Computed values

Q: What does r²SCAN+rVV10 give for a Cl atom (in BCl2; bonded to B, and to Hf of the surface) of reacted BCl3 (split into BCl2 (on Hf and O) and Cl (on Hf)) on bare m-HfO2(001) surface (at a coverage of 0.95/nm²) (remark: the surface is metastable, as it has a lower form; other products may be lower)?
A: The Cl–B bond length is 1.91 Å, the r(Cl_ads–Hf_surf) is 2.77 Å and the z coordinate relative to the highest non-hydrogen atom of the slab without adsorbate is 1.6 Å.

Task: estimate the r²SCAN+rVV10 result for the reaction H(g) → H(surface) on H-covered Pd(111) at a coverage of 11.4 H atoms/nm², starting from the clean surface (lateral cell area of 0.79 nm²) (remark: this method missed its lab check; r2SCAN+rVV10's magnetism here may be an artefact).
Answer: mean reaction energy between zero coverage and this coverage -2.92 eV